Simulation summary

## non-crystalline In–Ga–Zn oxide with [In]:[Ga]:[Zn] = 1:1:2, O vacancy (charge +1; the missing O was bonded to 1 In, 1 Ga and 2 Zn; nearest metals Zn at 1.9 Å, Zn at 1.9 Å, In at 2.2 Å, Ga at 2.9 Å and Ga at 3.6 Å)
LAK on r²SCAN geometries results
remark: not checked against measurements; a learned potential made the glass; it may ionize in a larger cell; this form is never the stable one in HSE06
In, Ga and H hyperfine-induced ESR width (SD of the full spectrum about its centre): 17.8 mT
residual In, Ga and H hyperfine-induced ESR width without the dominant nucleus (SD of the full spectrum about its centre): 13.2 mT
spin participation ratio (as a fraction of a cell of about 160 atoms): 0.070

## antiparallel bilayer of CdI2-type ZnCl2 on H-MoTe2 in AbA BaC stacking, sites lettered from the bottom, anions in capitals, strained to a common lattice
rev-vdW-DF2 results
remark: not checked against measurements
potential step (top vacuum minus bottom vacuum): 124.1 mV
in-plane rigid-layer mode frequency: 15.3 cm⁻¹
rigid-layer breathing mode frequency: 30.6 cm⁻¹

## a free-standing (101) film of 8 cation layers cut from polar orthorhombic (Pca21) HfO2, polar axis c, at +1.5% biaxial strain, with 1 × (OH⁻ added on the positive face and H⁺ added on the negative face) per 37 Å² cell
r²SCAN+rVV10 results
remark: not checked against measurements
specific surface energy (mean of both faces, relative to the equally strained crystal and free H2O at 0 K): 1.58 J m⁻²
energy relative to the bulk monoclinic (P21/c) phase without strain and free H2O at 0 K: 526.2 meV per cation
bulk energy change from the unstrained monoclinic (P21/c) phase to the parent crystal at the slab's strain: 63.3 meV per cation
formation energy per pair of surface charges from the clean film and H₂O (negative when energetically favoured): -3.227 eV

## gaseous ZnH(OEt), name: ethoxohydridozinc
ωB97M-V//ωB97X-D3(BJ) results
energy of the optimised cation relative to the vertically ionised molecule: -0.30 eV

## alpha-quartz SiO2 (space group P3221), Hf on Si's site next to a vacancy of O, net spin 0 μB at charge +2 and 1 μB at charge +1, in a metastable form at charge +2
r2SCAN results
remark: one charge is never the lowest (negative U); this method missed its lab check
(2+/1+) double donor level above the valence band: 2.26 eV
(2+/1+) double donor level below the conduction band: 4.34 eV

## substitutional fluorine impurity (F_O) in an amorphous oxide of In and Ga in the atomic ratio 2:1, at an O site originally bonded to Ga at 1.85 Å, In at 2.07 Å, In at 2.11 Å, Fermi level at the conduction band minimum, against ½F2 and ½O2
HSE06 results
remark: a learned potential made the glass; not checked against measurements; one site in one model; may include the glass's own relaxation
formation energy in charge state +1: -0.85 eV
formation energy in charge state -1: 1.47 eV

## Rh(111) (clean surface), C atom (in C4H10AlO; bonded to 3 H and Al) of reacted AlMe2(OiPr) (split into C4H10AlO (on Rh) and CH3 (on Rh)), coverage 1.01 per nm²
PBEsol ΔSCF on r²SCAN+rVV10 geometries results
remark: its lab check passed, but had no case like this; other products may be lower
C 1s core-electron binding energy (CEBE) from E_F on a scale anchored to one measured line: 283.38 eV

## Gd,F-codoped polar orthorhombic HfO₂ (Pca2₁) with Gd on 3.12% of cation sites and F on 1.56% of anion sites, stress-free, one quasi-random Hf31GdO63F cell, single domain, axis 1 the long one and 3 along the polarization as counted from fluorite
HSE06 results
remark: not checked against measurements
stiffness matrix element C44: 97 GPa
stiffness matrix element C55: 88 GPa
stiffness matrix element C66: 131 GPa

## rock salt AlN with Be on 6.25% of the cation sites and compensating vacancies on 2.08% of the N sites, stress-free, one quasi-random Al45Be3N47 cell
r²SCAN+rVV10 results
mean Bader charge on Al atoms: 2.54 e
mean Bader charge on Be atoms: 1.74 e
mean Bader charge on N atoms: -2.54 e

## TiSi2 (space group Fddd), (100) surface, C54 structure, axes b < a < c, 16.5 Å slab, relaxed in the 1×1 cell, cut between atomic planes 0.62 Å apart, with Si outermost on both sides, for the outermost Si atom
r2SCAN results
remark: r2SCAN probably overstates the clean faces' magnetism
z − z_bulk (z along the outward surface normal): -0.16 angstrom
lateral displacement relative to the bulk-terminated position: 0.74 angstrom
Bader charge: -0.53 e
nearest-neighbour Si-Si distance: 2.392 angstrom
atomic magnetic moment: 0.01 μB

## bare Ru(0001) slab, reaction Ru(tmm)(CO)3 → C7H5O3Ru* + H* (by C-H scission; Ru(tmm)(CO)3 = tricarbonyl(trimethylenemethane)ruthenium) at a full inhibitor layer of acetic acid (bound by AcOH → C2H3O2* + ½ H2; 7.6 per nm²), 1.57 nm² cell, gas at 10 Pa
transition-state theory on optB88-vdW//r²SCAN+rVV10 results
remark: not checked against measurements; from a constrained structure, not a true saddle; the final products' energy is unknown; the inhibitors move aside, over an unknown barrier; with estimated vibrations
log10 of the net rate per site in s⁻¹ at 150 °C, for this reaction in the absence of competing ones: -62.6
log10 of the net rate per site in s⁻¹ at 250 °C, for this reaction in the absence of competing ones: -50.9
log10 of the net rate per site in s⁻¹ at 350 °C, for this reaction in the absence of competing ones: -42.9

## non-crystalline In–Ga–Zn oxide with [In]:[Ga]:[Zn] = 2:2:1, Ga atom (bonded to 5 O at 1.86 to 2.11 Å), defect-free, quenched sample 3
HSE06 on r²SCAN geometries results
remark: such values missed their lab check; a learned potential made the glass
⁷¹Ga quadrupolar coupling constant C_Q: 19.8 MHz

## reaction Ti(CH3CH(CH3)O)2(NH3)* → Ti(CH3CH(CH3)O)2* + NH3* on N/Ti-terminated TiN(100)
r²SCAN+rVV10//rev-vdW-DF2 results
remark: the same calculation in rev-vdW-DF2 missed its lab check
activation energy from the adsorbed reactant: 0.41 eV

## bare Co(0001) slab, full inhibitor layer of (dimethylamino)trimethylsilane (bound by SiMe3(NMe2) → SiC5H14N* + ½ H2), 1.47 nm² cell, 2.0 molecules per nm²
r²SCAN+rVV10 results
remark: this method missed its lab check on layers' densities and losses
average ΔE of reaction per molecule: -0.72 eV
reaction energy of putting back the most weakly held molecule: -0.64 eV

## Si(100)-(2×1), with one Cl on each dimer atom, etch step (*Ge)SiCl3 → *GeCl + SiCl2(g) (SiCl2 leaving; once the site has reacted with 2 Cl2; Ge in place of two of the site's Si neighbours), 1.18 nm² cell
transition-state theory on RPBE//r²SCAN+rVV10 results
remark: r2SCAN+rVV10 missed its lab check on barriers; includes the strain of a crowded layer
base-10 logarithm of the rate constant over the barrier, in s⁻¹, at 25 °C: -4.3
base-10 logarithm of the rate constant over the barrier, in s⁻¹, at 250 °C: 3.2
base-10 logarithm of the rate constant over the barrier, in s⁻¹, at 600 °C: 7.2

## reactant complex of the gas-phase reaction Hf(N(CH3)2)3Cp + SiH3NHSiH3 → Hf(N(SiH3)2)(N(CH3)2)2Cp + HN(CH3)2, singlet; second reactant: a molecular model of an imide bridge; surface modeled: silicon nitride
ωB97X-D3(BJ) results
entropy difference ΔS vs. free reactants (298 K, 1 bar): -191.9 J/(mol K)
sum of Hirshfeld atomic charges Σq over the fragment from reactant 1: 0.10 e

## Si surface vacancy on CsCl-structured RuSi(210) with Si termination, ideal cut, lowest-energy termination
RPBE results
remark: the same calculation in r2SCAN missed its lab check on pure metals' adatoms; this ideal face wouldn't be stable in equilibrium
diffusion barrier E_m along [001]: 0.94 eV
diffusion activation energy parallel to [001], including the defect formation energy, for the stoichiometric crystal at 300 °C: 1.24 eV
barrier height for migration crosswise to [001]: 2.04 eV
Q_⊥ (E_f + E_m) for diffusion perpendicular to [001], stoichiometric crystal at 300 °C: 2.33 eV

## parallel vdW bilayer with the lower WSe₂ layer on AbA sites and the upper MoSe₂ layer on CaC sites, sites lettered from the bottom, anions in capitals, strained to a common lattice, in an applied vertical field D/ε0, positive upward, atoms held fixed
LDA results
remark: not checked against measurements
calculated E_gap under a -2 V/nm applied field: 1.100 eV
calculated E_gap under a -1 V/nm applied field: 1.134 eV
calculated E_gap under a -0.4 V/nm applied field: 1.153 eV
calculated E_gap under a 0 V/nm applied field: 1.163 eV
calculated E_gap under a 0.4 V/nm applied field: 1.173 eV
calculated E_gap under a 1 V/nm applied field: 1.186 eV

## aluminium arsenide, substitutional F impurity at the As site, charge +2, F relaxed off the site, no free-carrier scattering, 1e20 defects/cm³
PBEsol (partly with r²SCAN force constants) + T-matrix and Boltzmann transport results
remark: the same calculation in r2SCAN missed its lab check on dopants that give free carriers
κ_lat at 300 K with the defects modeled as pure mass disorder: 48.7 W/(m·K)

## LaF₃ (0001), reaction La* + 3 F* + Hacac(g) → La vacancy + LaF2(acac)(g) + HF(g) at a top La atom (originally bonded to 9 F), 1.33 nm² cell
RPBE//r²SCAN+rVV10 results
remark: r2SCAN+rVV10 missed its lab check on which materials etch
energy change of the overall reaction per etched atom: 2.81 eV

## amorphous In-Ga-Zn oxide (In:Ga:Zn = 1:3:6), Zn atom (bonded to 4 O; 3.03 Å from the defect) at an O vacancy (charge +2; the missing O was bonded to 2 Ga and 1 Zn; nearest metals Ga at 1.8 Å, Zn at 2.0 Å, Ga at 2.7 Å, Zn at 3.0 Å and Zn at 3.5 Å)
r2SCAN results
remark: such values missed their lab check; a learned potential made the glass; includes a lasting rearrangement of the glass; the sign means little, as η is near 1
QCC C_Q for Zn-67: -19.8 MHz
quadrupole asymmetry parameter η: 0.92

## F atom elimination from BiF₄ upon gas-phase electron capture to leave the BiF₃⁻ anion
B2GP-PLYP-D3(BJ)//ωB97X-D3(BJ) results
remark: not checked against measurements
thermodynamic threshold energy at 0 K: -0.65 eV

## amorphous In-Zn-O with In:Zn = 2:1, O atom (neighbours Zn at 1.97 Å (which has 4 O), In at 2.09 Å (3 O), In at 2.31 Å (6 O), In at 2.40 Å (5 O); 3.37 Å from the defect) at an O vacancy holding one H (charge 0; as H on metal; the missing O was bonded to 3 In; nearest metals In at 1.7 Å, Zn at 2.4 Å, In at 2.5 Å, Zn at 2.5 Å and Zn at 3.2 Å)
LAK on r²SCAN geometries results
remark: not checked against measurements; a learned potential made the glass; the structure isn't a minimum in HSE06; it may ionize in a larger cell; this form is never the stable one in HSE06
¹⁷O isotropic hyperfine coupling constant: -27.5 MHz
smallest-magnitude ¹⁷O A-tensor principal component: -15.5 MHz
intermediate-magnitude principal value of the ¹⁷O hyperfine tensor: -15.6 MHz
¹⁷O hyperfine coupling A_zz (largest-magnitude principal value): -51.4 MHz

## indium monophosphide, substitutional Fe impurity at the In site, net spin 5 μB at charge 0 and 4 μB at charge -1
DD-r²SCAN results
remark: this level is far from its measurements; such values missed their lab check
Franck–Condon energy E_FC in final charge state 0, from the ground-state geometry of initial charge state -1: 0.11 eV
Huang–Rhys factor S for relaxation in charge state 0 from the geometry of charge state -1: 4.7
effective phonon energy ħΩ in charge state 0, along the 0/-1 configuration coordinate: 20 meV
Franck–Condon energy E_FC in final charge state -1, from the ground-state geometry of initial charge state 0: 0.11 eV
Huang–Rhys factor S for relaxation in charge state -1 from the geometry of charge state 0: 4.7
effective phonon energy ħΩ in charge state -1, along the 0/-1 configuration coordinate: 21 meV